compound	space group	functional	remark	result
La4 Sc1 Y15	#123	DFT-r2SCAN	-	magnetization M 0.00 Bohr magnetons per atom
Ge13 Ir4 Nd3	#223	DFT-r2SCAN	-	ΔE_f -0.51 eV per atom
ScW2Tc3	P4/mmm	DFT-r2SCAN	-	bare plasma frequency ω_pl 3.80 eV; RMS Fermi velocity 5.33 ×10⁵ m/s; λ × ρ_0 20.0 ×10⁻¹⁶ Ω m²; ħω_p,min 3.07 eV; maximum plasma energy ħω_p 4.11 eV; ρλ product along the best axis 17.5 ×10⁻¹⁶ Ω m²
Cu2 Mg1 Sc1	#194	DFT-r2SCAN	-	volume per atom 16.5 Å3/atom
W2As3	P21/m	DFT-r2SCAN	-	DOS(E_F) (with SOC) 0.36 per eV per atom
C11H13N5	#2	r2SCAN+rVV10	-	volume per atom 9.3 Å3/atom
Ga2 Mg1 Te4	#111	r2SCAN+rVV10	-	computed E_g (direct) 1.08 eV; computed band-gap energy (incl. SOC) 0.84 eV
V3Cr	R-3m	DFT-r2SCAN	-	σ_abs/V for a small spherical nanoparticle in water at λ = 400–700 nm 9.7 μm²/μm³; σ_abs/V for a small spherical nanoparticle in water at λ = 700–1350 nm 4.1 μm²/μm³
Cd1 F9 Fe2 Rb3	#5	r2SCAN+U	-	m_e* 0.54 m0
Ba2 Cu1 F2 O2	#139	r2SCAN+U	-	volume per atom 16.9 Å3/atom
Mg2HfZr3N6	C2/m	DFT-r2SCAN	-	minimum Hf–N interatomic distance 2.23 Å; minimum Zr–N interatomic distance 2.25 Å; minimum Mg–N interatomic distance 2.26 Å
Ag1 Pd6 W1	#123	DFT-r2SCAN	-	Re(ε) at 633 nm -5.9; Im(ε) at 633 nm 42
Ag1 S1 Te1	#1	r2SCAN+rVV10	-	mass density 6.13 g/cm^3
Al3 Ba1 Pt2	#63	DFT-r2SCAN	-	average Bader volume of Ba 26.2 Å^3; average Bader volume of Pt 31.2 Å^3; average Bader volume of Al 10.6 Å^3
SrMgAu5	I-4m2	DFT-r2SCAN	metallic, and in good metals electrons carry most of the heat	electronic heat conductivity λ_e at room temperature by the Wiedemann–Franz–Lorenz law 32 W/m-K; K/μ 3.92; longitudinal acoustic velocity 3.13 km s⁻¹; transverse speed of sound 1.37 km s⁻¹; average sound speed v_avg 1.54 km s⁻¹; T_Debye 169 K; minimal lattice thermal conductivity (k_min) 0.44 W/m-K
C10H18N2O6Zn2	#14	r2SCAN+rVV10	-	44 component of the elastic stiffness tensor in Voigt notation 11.3 GPa; 55 component of the elastic stiffness tensor in Voigt notation 10.8 GPa; 66 component of the elastic stiffness tensor in Voigt notation 12.5 GPa; 15 component of the elastic stiffness tensor in Voigt notation 9.5 GPa; 25 component of the elastic stiffness tensor in Voigt notation 1.9 GPa; 35 component of the elastic stiffness tensor in Voigt notation -1.3 GPa
Cs2Rb3KCl6	C2/m	r2SCAN+rVV10	-	Cl 3p electron count per atom (filled states) 5.8; mean energy of the filled chlorine 3p states measured from the valence band edge -0.32 eV
F6 K3 N1 O3 Si1	#194	DFT-r2SCAN	-	m_h (∥ ab) 3.5 m0
Ag1 Ca1 S3 Sc1	#11	r2SCAN shifted to the HSE06 gap	-	refractive index along the c axis at 589 nm 2.77; index of refraction along b at a wavelength of 589 nm 2.78; RI (589 nm, ⊥ bc plane) 2.84
As2 P3 Sb1 Y6	#12	DFT-r2SCAN	-	ε_2 at 0.5 eV excluding the intraband (Drude) term 3.1; ε_2 at 0.75 eV excluding the intraband (Drude) term 1.7; ε_2 at 1 eV excluding the intraband (Drude) term 7.3; ε_2 at 1.25 eV excluding the intraband (Drude) term 11; ε_2 at 1.5 eV excluding the intraband (Drude) term 12; ε_2 at 2 eV excluding the intraband (Drude) term 9.8
MgTi2CrIr2Al2	P-4m2	DFT-r2SCAN	-	bare plasma frequency ω_pl 1.23 eV; RMS Fermi velocity 2.10 ×10⁵ m/s; λ × ρ_0 74.6 ×10⁻¹⁶ Ω m²; ħω_p,min 0.75 eV; maximum plasma energy ħω_p 1.41 eV; ρλ product along the best axis 57.6 ×10⁻¹⁶ Ω m²
Be1 S2 Zn1	#115	DFT-r2SCAN	-	K/μ 1.79; longitudinal acoustic velocity 6.69 km s⁻¹; transverse speed of sound 3.79 km s⁻¹; average sound speed v_avg 4.21 km s⁻¹; T_Debye 489 K; minimal lattice thermal conductivity (k_min) 1.2 W/m-K
Cl9 K2 Ti3	#2	r2SCAN+U+rVV10	-	average Bader volume of K 21.5 Å^3; average Bader volume of Ti 12.4 Å^3; average Bader volume of Cl 30.6 Å^3
Ir1 Mg2 Si2	#127	DFT-r2SCAN	-	bare plasma frequency ω_pl 3.99 eV; RMS Fermi velocity 8.50 ×10⁵ m/s; λ × ρ_0 26.6 ×10⁻¹⁶ Ω m²; ħω_p,min 3.48 eV; maximum plasma energy ħω_p 4.84 eV; ρλ product along the best axis 18.3 ×10⁻¹⁶ Ω m²